DFT results

At the GGA-PBEsol level, the (11-20) surface plane of AlCu<sub>2</sub>InO<sub>4</sub> (R-3m) (7.7 Å film) shows an ionization potential of 4.51 eV.
At the r²SCAN level, the (100) surface plane of GeSi (C2/c) (9.6 Å film, hydrogen-capped) shows an ionization potential of 4.79 eV.
According to rev-vdW-DF2, a freestanding sheet of Cl<sub>6</sub>FeGa (R3) (2 layers) (remark: doubtful: the run may have ended in a false, metastable or unconverged electronic or spin state) has a cleavage energy of 0.23 J m⁻².
At the GGA-PBE level, a sulfur-on-arsenic substitution (SAs) (next to 3 Ga and 1 In) in As<sub>2</sub>Ga<sub>4</sub>In<sub>3</sub>P<sub>5</sub> (Cm) (1 in 4) (remark: doubtful) shows a ΔE<sub>sub</sub> of 0.21 eV.
At the GGA-PBEsol level, the (10-10) surface plane of Pb<sub>3</sub>SeTe<sub>2</sub> (P-3m1) (3.9 Å film) shows an ionization potential of 4.08 eV.
According to GGA-PBEsol, a (111) film of Zr3Cd (about 8 Å thick, with Mg for the outermost Cd) has a density of states N(E) averaged over approximately E<sub>F</sub> ± 0.2 eV of 1.633 states/eV per atom.
According to GGA-PBE, CdO<sub>4</sub>SnZn (Imma) has a calculated width of the largest electronic gap close to E<sub>F</sub> of 0.544 eV and a calculated occupied-unoccupied gap of 0.544 eV.
According to optB86b-vdW, a freestanding sheet of MoS<sub>4</sub>Se<sub>2</sub>W<sub>2</sub> (Cm) (2 layers) has a calculated energy gap of 1.23 eV.
At the r²SCAN level, the (11-20) surface plane of delafossite CuInO<sub>2</sub> (R-3m) (5.0 Å film) shows an EA of 4.04 eV.
According to HSEsol, a freestanding sheet of CrNbS<sub>3</sub>Se (remark: doubtful: this k-mesh is coarse for a metal) has an E<sub>vac</sub> − E<sub>F</sub> of 5.91 eV.
According to LAK, Co2Ni2As3P (Pmm2) (remark: doubtful: it includes the strain energy of another functional's geometry) has an enthalpy of formation of -0.09 eV atom⁻¹.
According to r²SCAN, CNTaTi (P4/mmm) has a density of states N(E) averaged over approximately E<sub>F</sub> ± 0.4 eV of 0.349 states/eV per atom.
At the MACE-MPA-0 (machine-learned potential) level, a neutral nitrogen vacancy (VN) in AlInNSb (R3m) (28-atom cell, from the pure elements) shows a defect formation energy of 0.79 eV.
At the GGA-PBE level, the (100) surface plane of Ag<sub>2</sub>NiSn (P4/nmm) (6.3 Å film) shows a density of states N(E) averaged over approximately E<sub>F</sub> ± 0.2 eV of 0.663 states/eV per atom.
At the PBEsol+U level, the (11-20) surface plane of CrNaSe<sub>2</sub> (R-3m) (7.4 Å film) shows an ionization potential of 4.53 eV.
According to GGA-PBEsol, Al<sub>2</sub>BGaN<sub>2</sub>P<sub>2</sub> (Pm) has an enthalpy of formation of -0.58 eV atom⁻¹.